Calculated properties

Sc4CS2 (space group Cmmm) by r²SCAN => mass density 3.297 g/cm³, average nearest-neighbor distance ⟨dNN⟩ 2.370 angstrom, cell length a 7.228 angstrom, unit cell dimension b 10.11 angstrom, unit cell dimension c 3.529 angstrom, mean radius of the first coordination shell around the scandium site 2.467 angstrom
VC (space group Cmcm) by PBEsol => mass density 6.372 g/cm³, average nearest-neighbor distance ⟨dNN⟩ 2.008 angstrom, cell length a 2.944 angstrom, unit cell dimension b 7.525 angstrom, unit cell dimension c 2.963 angstrom, average nearest-neighbor distance at the 2-coordinate C site 1.877 angstrom; vs observed: VC (Fm-3m): density 5.77 g/cm³ (specific gravity)
CaBiO2Cl (space group Cmcm) by r²SCAN => mass density 5.634 g/cm³, average nearest-neighbor distance ⟨dNN⟩ 2.440 angstrom, cell length a 5.594 angstrom, unit cell dimension b 12.07 angstrom, unit cell dimension c 5.527 angstrom, average nearest-neighbor distance at the 4-coordinate Ca site 2.314 angstrom
WMn2Pt (space group P4/mmm) by PBEsol => mass density 15.70 g/cm³, average nearest-neighbor distance ⟨dNN⟩ 2.610 angstrom, mean nearest-neighbour (NN) distance of tungsten for a coordination number of 12 2.636 angstrom
Li2CN2 (space group R-3m) by HSE06 => mass density 1.687 g/cm³, average nearest-neighbor distance ⟨dNN⟩ 1.540 angstrom, cell length a 3.526 angstrom, unit cell dimension c 14.79 angstrom, average nearest-neighbor distance at the 6-coordinate Li site 2.231 angstrom; vs observed: Li2CN2 (tetragonal, I4/mmm): density 1.51 g/cm³
ScAlO3 (space group R-3c) by r²SCAN => mass density 4.230 g/cm³, average nearest-neighbor distance ⟨dNN⟩ 1.911 angstrom, cell length a 5.118 angstrom, unit cell dimension c 12.45 angstrom, average nearest-neighbor distance at the 12-coordinate Sc site 2.581 angstrom; vs observed: ScAlO3 (perovskite, Pnma): density 4.28 g/cm³
AgIn2Ga (space group Cm) by PBEsol => mass density 8.024 g/cm³, average nearest-neighbor distance ⟨dNN⟩ 2.801 angstrom, cell length a 5.763 angstrom, unit cell dimension b 3.339 angstrom, unit cell dimension c 8.972 angstrom, conventional unit cell angle β 102.5 deg
Ta4MnCo (space group I422) by PBEsol => mass density 15.15 g/cm³, average nearest-neighbor distance ⟨dNN⟩ 2.565 angstrom, cell length a 6.026 angstrom, unit cell dimension c 5.057 angstrom, average nearest-neighbor distance at the 10-coordinate Mn site 2.572 angstrom